tetragonal Cs₂AuMnBr₆ (space group I4/mmm) | PBEsol+DMFT | largest long-lived d-shell local moment in the paramagnetic state: 4.332 μB | largest equal-time local magnetic moment of any d shell: 4.410 μB
tetragonal Mn₂IrGa (space group P4/mmm) | PBEsol+DMFT (remark: not the ground state) | largest long-lived d-shell local moment in the paramagnetic state: 2.931 μB | largest equal-time local magnetic moment of any d shell: 3.238 μB
hexagonal La₃MnGa₃Ge₂ (space group P-62m) | PBEsol+DMFT (remark: not the ground state) | largest long-lived d-shell local moment in the paramagnetic state: 2.929 μB | largest equal-time local magnetic moment of any d shell: 3.230 μB
(10-10)-oriented hexagonal Y₂RhGa₃ surface (space group P6₃/mmc), t_film = 4.7 Å | PBEsol+DMFT | largest long-lived d-shell local moment in the paramagnetic state: 0.079 μB | largest equal-time local magnetic moment of any d shell: 1.212 μB | quasiparticle mass renormalisation: 1.026
Ta4Co5, (100) film, about 12 Å thick ({110} on the underlying cubic axes), with Ru for the outermost Co | PBEsol+DMFT | largest long-lived d-shell local moment in the paramagnetic state: 0.415 μB | largest equal-time local magnetic moment of any d shell: 1.529 μB | quasiparticle mass renormalisation: 1.298
cubic Lu₂FeS₄ (space group Fd-3m) | PBEsol+DMFT | largest long-lived d-shell local moment in the paramagnetic state: 3.444 μB | largest equal-time local magnetic moment of any d shell: 3.508 μB
NbW6CN6 (space group P3m1) | PBEsol+DMFT | largest long-lived d-shell local moment in the paramagnetic state: 0.040 μB | largest equal-time local magnetic moment of any d shell: 1.585 μB
K2PdO2 (space group Cmc21), Sr substituting for K (18-fold site), 1 in 12 | PBEsol+DMFT | largest long-lived d-shell local moment in the paramagnetic state: 0.382 μB | largest equal-time local magnetic moment of any d shell: 0.905 μB